Q: What does GGA-PBEsol give for a 6-atom Al cluster on the clean TiSi2 (C54) (001) surface (putative global minimum, unreacted with the surface) (remark: the same calculation in r2SCAN+rVV10 missed its lab check; a larger cell may hold a lower, longer shape; the thin slab distorts; the surface is metastable, as it has a lower form)?
A: The ΔE per atom relative to bulk metal is -0.05 eV, the E_bind per atom, free-atom reference (positive = stable) is 3.86 eV, the E_4 + E_2 − EN (adsorbed clusters, N the total number of atoms) is 0.38 eV and the E_3 + E_3 − EN (adsorbed clusters, N the total number of atoms) is 0.31 eV.

Q: What does GGA-PBEsol give for a lone Ru adatom on the Sb-alloyed Ta(110) surface, with Sb in 25% of top-layer sites (remark: not checked against measurements; the adatom is metastable, as it's lower once it enters or rearranges the surface; probably depends on the cell's size; the added element's arrangement is assumed)?
A: The exchange diffusion barrier with a surface atom is 0.662 eV.

Q: What does RPBE-D3(0) on r2SCAN+rVV10 geometries give for 1H-WSe2 monolayer (free-standing) with two nearest-possible Se vacancies on opposite faces, plus one B atom (remark: r2SCAN+rVV10 missed the one such barrier measured; bonds of the sheet break open; only between two bound sites, not for getting free; leaving the opening costs more; partly strain, at r2SCAN+rVV10's lattice constant)?
A: The barrier height for translocation through the sheet starting from where it lands is 0.54 eV.

Q: What does transition-state theory with Eckart tunneling on ωB97M-V//ωB97X-D3(BJ) give for the gas-phase protolysis IrCl(CO)3 + HI → IrI(CO)3 + HCl (remark: this method missed its lab check on rates)?
A: The log10 of the bimolecular rate constant in cm³/(molecule·s) at 100 °C (high-pressure limit) is -17.5, the log10 of the bimolecular rate constant in cm³/(molecule·s) at 200 °C (high-pressure limit) is -16.7, the log10 of the bimolecular rate constant in cm³/(molecule·s) at 300 °C (high-pressure limit) is -16.1 and the log10 of the bimolecular rate constant in cm³/(molecule·s) at 400 °C (high-pressure limit) is -15.7.

Task: estimate the r2SCAN+rVV10 result for the reaction Ni* + 2 F* + HI(g) → Ni vacancy + NiFI(g) + HF(g) at a top Ni atom (originally bonded to 5 F) on NiF2(110) facet (1.20 nm² supercell) (remark: this method missed its lab check on which materials etch).
Answer: energy of the overall reaction per atom removed 4.86 eV

Q: What does ωB97X-D3(BJ) give for the ligand redistribution RuH(O)F3(g) + BH3(g) → RuH2(O)F2(g) + BH2F(g)?
A: The length of the newly formed B–F bond in the second product is 1.32 Å, the Mayer bond index for the B-F bond formed in the second product is 1.21 and the charge on the boron centre in the second product by Hirshfeld partitioning is 0.26 e.

Q: What does LDA on r2SCAN+rVV10 geometries give for a wurtzite ZnO (0001) slab model (space group P63mc, 7 cation layers, no substrate) (2×2 supercell, 2 × (OH⁻ on the +P face, H⁺ on the −P face), 1 Be_Zn per 36 Å² cell in the middle layers) (remark: not checked against measurements; sensitive to the arrangement of H; its sign can depend on which middle layer the dopants took)?
A: The change in vacuum-level offset upon doping (positive-polarization face minus negative-polarization face) is 0.16 eV.

Task: estimate the r2SCAN on HSE06 geometries result for a Nb substitutional on Zr complexed with a Sc substitutional on Zr in baddeleyite (ZrO2) (charge -1, spin 1/2, about C1 symmetry, nucleus: O with 1 Nb at 2.13 Å and 3 Zr at 2.16 to 2.28 Å, 2.13 Å from the atom with the most spin).
Answer: site spin magnetisation (Voronoi-cell integration) 0.021 electrons